sX-LDA predicts that Se substituting for P in a sheet of LiAlP2S6 (1 in 8) has a calculated energy of the lowest unoccupied state relative to the highest occupied state of 1.326 eV, a M_tot per cell of 1 Bohr magnetons and a maximum atom-resolved spin moment of 0.384 Bohr magnetons.
DFT-HSE06 predicts that La8AuZn2 (C2/m) has a calculated band gap of 0.00 eV.
TM gives a neutral In vacancy (site 4 of 4) in CaLa2In9 (P4/mmm) (24-atom cell) a DOS within ~0.4 eV of E_F of 0.530 states/eV per atom.
DFT (LDA) gives a neutral Bi vacancy in ScBi2S4Br (C2/m) (48-atom cell) a M_tot per cell of 1.004 Bohr magnetons.